Computed values

crystal  system  functional  remark  result
gas-phase reaction GaBr3 + HF → GaFBr2 + HBr  -  CCSD(T)//PBE0-D3(BJ)  not checked against measurements; the saddle lies below the separated products; the barrier from the reactants' complex may be much higher  Δ‡H (one step, 298 K, from separated reactants) 26.2 kJ/mol
vapor-phase ligand metathesis of NbCl5 with Si2H6 giving NbHCl4 and SiH3SiH2Cl  -  r²SCAN-D4//ωB97X-D3(BJ)  not checked against measurements  298 K activation enthalpy for the singlet channel measured from the separated-reactant asymptote 70.9 kJ/mol
gas-phase reaction SiCl3N(C(CH3)(NCH(CH3)2))(CH(CH3)2) → CH3CH(CH3)NC(CH3)NC(CH3)CH3 + SiHCl3  -  ωB97M(2)//PBE0-D3(BJ)  the same calculation in ωB97M-V missed its lab check on main-group barriers  activation enthalpy ΔH‡ at 298 K, one step 228.0 kJ/mol
gas-phase reaction Ir(EtCp)(C2H4)2 + NH3 → Ir(NH2)(C2H4)2 + EtCpH  -  ωB97M-V//PBE0-D3(BJ)  not checked against measurements; the saddle lies below the separated products; the barrier from the reactants' complex may be much higher  Δ‡H (one step, 298 K, from separated reactants) 171.6 kJ/mol; ΔG^‡ at 298 K, 1 bar for one step, referenced to isolated reactants 221 kJ/mol; ΔG^‡ at 500 K, 1 bar for one step, referenced to isolated reactants 255 kJ/mol; ΔG^‡ at 700 K, 1 bar for one step, referenced to isolated reactants 289 kJ/mol
gas-phase reaction Ge(dmamp)2 + NH3 → Ge(NH2)(dmamp) + Hdmamp  dmamp: 1-dimethylamino-2-methyl-2-propoxo  ωB97M-V//PBE0-D3(BJ)  not checked against measurements; the barrier from the reactants' complex may be much higher  Δ‡H (one step, 298 K, from separated reactants) 92.6 kJ/mol; ΔG^‡ at 298 K, 1 bar for one step, referenced to isolated reactants 135 kJ/mol; ΔG^‡ at 500 K, 1 bar for one step, referenced to isolated reactants 166 kJ/mol; ΔG^‡ at 700 K, 1 bar for one step, referenced to isolated reactants 197 kJ/mol
gas-phase reaction Zn(NiPr2)2 → Zn(NHiPr)(NiPr2) + propene  -  ωB97M-V//PBE0-D3(BJ)  not checked against measurements  ΔH‡_298K for a single step 257.6 kJ/mol; one-step activation free energy at 298 K and 1 bar 256 kJ/mol; one-step activation free energy at 500 K and 1 bar 255 kJ/mol; one-step activation free energy at 700 K and 1 bar 253 kJ/mol
gas-phase reaction Al(Me-amd)3 + H2O → Al(OH)(Me-amd)2 + HMe-amd  Me-amd: N,N'-dimethylacetamidinato  ωB97M(2)//PBE0-D3(BJ)  not checked against measurements; the saddle lies below the separated products; the reactants first form a complex; the barrier from the reactants' complex may be much higher  Δ‡H (one step, 298 K, from separated reactants) -25.2 kJ/mol
the gas-phase abstraction TaCl5 + CH3 → TaCl4 + CH3Cl  -  r²SCAN-D4//ωB97X-D3(BJ)  the same calculation in ωB97M-V missed its lab check on activation energies; the saddle lies below the separated products; strong spin-orbit coupling is left out  298 K activation enthalpy for the doublet channel measured from the separated-reactant asymptote 25.3 kJ/mol
the gas-phase reaction Ge(acac)2 + H2O → Ge(OH)(acac) + Hacac  acac: acetylacetonato  ωB97M-V  not checked against measurements; the barrier from the reactants' complex may be much higher  Δ‡H (one step, 298 K, from separated reactants) 33.8 kJ/mol; ΔG^‡ at 298 K, 1 bar for one step, referenced to isolated reactants 77 kJ/mol; ΔG^‡ at 500 K, 1 bar for one step, referenced to isolated reactants 107 kJ/mol; ΔG^‡ at 700 K, 1 bar for one step, referenced to isolated reactants 137 kJ/mol; ΔS^‡ of the elementary step at 298 K and 1 bar, vs. separated reactants -144 J/(mol K)
gas-phase reaction TeH(NHtBu) → Te + tBuNH2  -  CCSD(T)//PBE0-D3(BJ)  not checked against measurements; the products need a change of spin  ΔH‡_298K for a single step 137.4 kJ/mol
gas-phase reaction GaCl2(NiPr2) → GaCl2(NHiPr) + propene  -  ωB97M(2)//PBE0-D3(BJ)  not checked against measurements  ΔH‡_298K for a single step 296.5 kJ/mol
gas-phase ligand exchange SiH3N(CH3)2 + AlH3 → SiH4 + AlH2(N(CH3)2)  -  PBE0-D3(BJ)//ωB97X-D3(BJ)  not checked against measurements; the saddle lies below the separated products  298 K activation enthalpy for the singlet channel measured from the separated-reactant asymptote -56.0 kJ/mol
gas-phase reaction Ga(NEtMe)3 + H2O → Ga(NEtMe)2(OH) + HNEtMe  -  ωB97M-V//PBE0-D3(BJ)  not checked against measurements; the saddle lies below the separated products; the reactants first form a complex; the barrier from the reactants' complex may be much higher  Δ‡H (one step, 298 K, from separated reactants) -27.7 kJ/mol; ΔG^‡ at 298 K, 1 bar for one step, referenced to isolated reactants 21 kJ/mol; ΔG^‡ at 500 K, 1 bar for one step, referenced to isolated reactants 55 kJ/mol; ΔG^‡ at 700 K, 1 bar for one step, referenced to isolated reactants 88 kJ/mol
gas-phase reaction Mo(NtBu)2(NMe2)2 + HF → Mo(NtBu)2F(NMe2) + HNMe2  -  PBE0-D3(BJ)  not checked against measurements; the reactants first form a complex; the barrier from the reactants' complex may be much higher  Δ‡H (one step, 298 K, from separated reactants) -25.6 kJ/mol; ΔS^‡ of the elementary step at 298 K and 1 bar, vs. separated reactants -153 J/(mol K)
oxidative addition reaction [Ru(tmm)(CO)2] + NH3 → [RuH(NH2)(tmm)(CO)2] in the gas phase  tmm: trimethylenemethane  ωB97M-V//ωB97X-D3(BJ)  this method missed its lab check on activation energies  298 K activation enthalpy for the singlet channel measured from the separated-reactant asymptote 94.7 kJ/mol
homogeneous gas-phase protolytic reaction between WCl6 and HI producing WCl5I and HCl  -  r²SCAN-D4//ωB97X-D3(BJ)  the same calculation in ωB97M-V missed its lab check on activation energies  298 K activation enthalpy for the singlet channel measured from the separated-reactant asymptote 129.1 kJ/mol
gas-phase reaction CoCp2 + H2O → CoCp(OH) + CpH  -  CCSD(T)//PBE0-D3(BJ)  not checked against measurements; the saddle lies below the separated products; a ground state's spin is unsure; a large T1 diagnostic; the products need a change of spin; the barrier from the reactants' complex may be much higher  Δ‡H (one step, 298 K, from separated reactants) 147.5 kJ/mol
gas-phase reaction MoOF4 + SiH(OSiH3)3 → Mo(Si(OSiH3)3)(OH)F4  second reactant: a molecular model of a hydride; surface modeled: silica  PW6B95-D3(BJ)//ωB97X-D3(BJ)  not checked against measurements  298 K activation enthalpy for the singlet channel measured from the separated-reactant asymptote 205.9 kJ/mol
the gas-phase abstraction Cu(dmap)2 + H → Cu(CH3N(CH2)CH2CH(CH3)O)(dmap) + H2  dmap: 1-dimethylamino-2-propoxide  PW6B95-D3(BJ)//ωB97X-D3(BJ)  the same calculation in ωB97M-V missed its lab check on activation energies; spin-contaminated  298 K activation enthalpy for the singlet channel measured from the separated-reactant asymptote 11.1 kJ/mol
homogeneous gas-phase protolytic reaction between SiH3N(CH3)2 and N2H4 producing SiH3NHNH2 and HN(CH3)2  -  CCSD(T)//ωB97X-D3(BJ)  the same calculation in ωB97M-V missed its lab check on activation energies  298 K activation enthalpy for the singlet channel measured from the separated-reactant asymptote 94.3 kJ/mol
vapor-phase CH4 addition to WO2Cl2 producing W(CH3O)(OH)Cl2  -  PBE0-D3(BJ)//ωB97X-D3(BJ)  not checked against measurements; strong spin-orbit coupling is left out  298 K activation enthalpy for the singlet channel measured from the separated-reactant asymptote 366.6 kJ/mol
gas-phase reaction BH2(NiPr2) → BH2(NHiPr) + propene  -  ωB97M-V//PBE0-D3(BJ)  not checked against measurements  ΔH‡_298K for a single step 345.6 kJ/mol; one-step activation free energy at 298 K and 1 bar 339 kJ/mol; one-step activation free energy at 500 K and 1 bar 335 kJ/mol; one-step activation free energy at 700 K and 1 bar 331 kJ/mol
gas-phase reaction SiMe3(NC4H8) + NH3 → SiMe3(NH2) + pyrrolidine  NC4H8: pyrrolidino  ωB97M(2)//PBE0-D3(BJ)  not checked against measurements; the barrier from the reactants' complex may be much higher  Δ‡H (one step, 298 K, from separated reactants) 133.5 kJ/mol
gas-phase reaction Si(NEt2)4 + H2O → Si(NEt2)3(OH) + HNEt2  -  ωB97M-V//PBE0-D3(BJ)  not checked against measurements; the barrier from the reactants' complex may be much higher  Δ‡H (one step, 298 K, from separated reactants) 115.2 kJ/mol; ΔG^‡ at 298 K, 1 bar for one step, referenced to isolated reactants 165 kJ/mol; ΔG^‡ at 500 K, 1 bar for one step, referenced to isolated reactants 198 kJ/mol; ΔG^‡ at 700 K, 1 bar for one step, referenced to isolated reactants 232 kJ/mol